- ScInSe2 (R3m), (11-20) surface, 9.6 Å film: DFT-HSE06 mean nearest-neighbour distance 2.673 Å, film thickness measured between the outermost atomic centers 8.429 Å, closest atom–atom distance 2.550 Å
- PdAg5Sn2 (P3m1), (11-20) surface, 6.1 Å film: DFT-PBEsol mean nearest-neighbour distance 2.729 Å, film thickness measured between the outermost atomic centers 5.696 Å, closest atom–atom distance 2.585 Å
- potassium gold cobalt oxide (K2AuCoO4) (Amm2, #38), (010) slab, 8.8 Å thick film: DFT-HSE06 mean nearest-neighbour distance 2.040 Å, film thickness measured between the outermost atomic centers 6.638 Å, closest atom–atom distance 1.817 Å
- calcium copper arsenide (CaCu2As2) (P4/nmm, #129), (100) slab, 4.1 Å thick film: DFT-r2SCAN mean nearest-neighbour distance 2.497 Å, film thickness measured between the outermost atomic centers 2.830 Å, closest atom–atom distance 2.358 Å
- NiAl6 (R-3), (10-11) surface, 13.8 Å film: DFT-r2SCAN mean nearest-neighbour distance 2.601 Å, film thickness measured between the outermost atomic centers 12.76 Å, closest atom–atom distance 2.554 Å
- TaNb2Mo3 intermetallic (Amm2, #38), (010) slab, 6.4 Å thick film: DFT-r2SCAN mean nearest-neighbour distance 2.548 Å, film thickness measured between the outermost atomic centers 4.917 Å, closest atom–atom distance 2.405 Å
- LaPTe, thin (010)-oriented layer, thickness t ≈ 8 Å (ordered-cell indices), S substitution at the outermost Te sites: DFT-PBEsol mean nearest-neighbour distance 2.596 Å, vertical height h between the lowest and highest atoms 6.319 Å, distance from a substituted site to the nearest host atom in the film 2.751 Å
- titanium rhodium silicide (TiRhSi) (Pnma, #62), (100) slab, 9.3 Å thick film: DFT-r2SCAN mean nearest-neighbour distance 2.430 Å, film thickness measured between the outermost atomic centers 8.250 Å, closest atom–atom distance 2.285 Å